We ran r²SCAN+rVV10//rev-vdW-DF2 on the dissociation of adsorbed MoOCl4 into adsorbed MoOCl3 and Cl on Mo(321) (remark: this method puts whole depositions too far uphill) and found that its surface reaction energy ΔE, each adsorbate in its own cell is -1.78 eV. We ran optB88-vdW//r²SCAN+rVV10 on the reaction [C2H3O2]* + AlMe3 → Me* + [C2H3O2]AlMe2* (AlMe3 = trimethylaluminium) at a full inhibitor layer of acetic acid (bound by AcOH → C2H3O2* + ½ H2; 7.4 per nm²) on clean W(110) (lateral cell area: 1.48 nm²) (remark: not checked against measurements) and found that its reaction energy before product desorption, relative to the separated reactants is 0.62 eV. We ran rev-vdW-DF2 on the reaction Ti(CH3)2Cl2* → Ti(CH3)Cl2* + CH3* on Al-terminated Al3Ti(110) (remark: this method puts whole depositions too far uphill) and found that its surface reaction energy ΔE, each adsorbate in its own cell is 0.32 eV. When the reaction Hf(NH3)Cl4* → Hf(NH2)Cl4* + H* on Hf/N-terminated HfN(100) is calculated with r²SCAN+rVV10//rev-vdW-DF2 (remark: this method puts whole depositions too far uphill; the program warned about an electronic state), the surface reaction energy ΔE, each adsorbate in its own cell is -0.82 eV. We ran r²SCAN+rVV10//rev-vdW-DF2 on the TiSi(210) surface reaction CH2* → CH* + H* (Si-terminated slab, cell edges b < c < a) (remark: not checked against measurements) and found that its surface reaction energy ΔE, each adsorbate in its own cell is 0.30 eV. When the etch step F2(g) → F (on a further H) + F (on a further N), with the surface's N-H parted, which frees HF (the first reaction of F2 near the Si-N back bond of (*N)3SiF) on amorphous Si3N4 with 4.3 F and 4.3 NH per nm² (at a site with one N that starts bonded to Si at 1.74, Si at 1.77 and Si at 1.79 Å, 1.16 nm² cell) is calculated with r²SCAN+rVV10 (remark: not checked against measurements; its edge-sharing tetrahedra may be unusually reactive; one patch of a glass that a learned potential made; one site of one small amorphous model; the surface is metastable, as it has a lower form), the energy of the product state with respect to the non-interacting reactants is -2.04 eV. We ran rev-vdW-DF2//r²SCAN+rVV10 on the etch step (*Si)SiF3 + *Si-F → *Si + *Si + SiF4(g) (SiF4 leaving, with a neighbour's F; once the site has reacted with 2 F2) on Si(111) capped by a monolayer of F, one on each topmost Si (lateral cell area of 1.15 nm²) (remark: not checked against measurements; an adsorbed atom starts beneath the surface) and found that its ΔE to the adsorbed final state, prior to desorption is -0.54 eV. We ran rev-vdW-DF2 on the reaction SiHI3* → SiI3* + H* on Si-terminated Mo3Si(110) (remark: not checked against measurements) and found that its surface reaction energy ΔE, each adsorbate in its own cell is -0.13 eV.